First-principles data

Formula, Space group, System, Functional, Remark, Result
orthorhombic TaVO4, #25, -, r2SCAN+U, -, bulk modulus 226 GPa
monoclinic PbGeS2, #14, temperature: 300, Boltzmann equation in r2SCAN+rVV10, -, "mean lattice thermal conductivity at 300 K by the Boltzmann equation in r2SCAN 1.28 W/(m K); lattice thermal conductivity in its worst direction at 300 K by the Boltzmann equation in r2SCAN 0.85 W/(m K); ratio of the best direction's lattice thermal conductivity to the worst's at 300 K by the Boltzmann equation in r2SCAN 2.07; mean width of the phonons, as a share of their frequency, at 300 K by the Boltzmann equation in r2SCAN 3.20 %; share of the lattice thermal conductivity that is tunnelling between modes at 300 K by the Boltzmann equation in r2SCAN 10.50 %"
rhombohedral Hf3CN, #148, (01-12) surface, r²SCAN, -, work function 3.18 eV
Tl2Nb2O7, I212121, -, SCAN, -, magnetic moment 0.00 μB per atom
orthorhombic Sc3ReOs2Ge2B, #38, (010) surface, r²SCAN, -, work function 3.90 eV
orthorhombic SrGa2As2O, #31, -, r2SCANh, without LO-TO splitting, highest zone-center phonon 592 cm⁻¹
orthorhombic CdZnTeI2, #44, -, r²SCAN, -, formation energy -0.64 eV per atom
orthorhombic ZnAlON, #26, (110) surface, r²SCAN, -, surface energy 1.80 J/m²
tetragonal Na2B4O7 (sodium tetraborate), #110, -, r²SCAN, -, electronic permittivity by r2SCAN 2.41
monoclinic VWO4, #12, -, r2SCAN+U, -, formation energy -2.28 eV per atom
tetragonal Zn4Ge3Se10, #122, -, r2SCAN+rVV10, -, density 5.10 g/cm³; energy above competing phases 10 meV/atom
orthorhombic BaHgCdSb2, #62, temperature: 300, Boltzmann equation in r2SCAN+rVV10, -, "mean lattice thermal conductivity at 300 K by the Boltzmann equation in r2SCAN 0.52 W/(m K); lattice thermal conductivity in its worst direction at 300 K by the Boltzmann equation in r2SCAN 0.33 W/(m K); ratio of the best direction's lattice thermal conductivity to the worst's at 300 K by the Boltzmann equation in r2SCAN 2.17; mean width of the phonons, as a share of their frequency, at 300 K by the Boltzmann equation in r2SCAN 4.73 %; share of the lattice thermal conductivity that is tunnelling between modes at 300 K by the Boltzmann equation in r2SCAN 22.09 %"
tetragonal CsGa5Te8, #119, -, HSE, -, theoretical least direct gap 1.45 eV
HgAlSbTe, R3m, -, r2SCAN+rVV10, -, density 6.26 g/cm³; cohesive energy 2.66 eV/atom
cubic Zr7MnCo12ZnInSn6, #216, -, r²SCAN, -, formation energy -0.32 eV per atom
trigonal Mg2TiCl6, #162, -, r2SCAN+U+rVV10, -, largest atomic moment 1.57 μB; magnetisation 0.00 T; lead of parallel spins over the best other order -1 meV per magnetic atom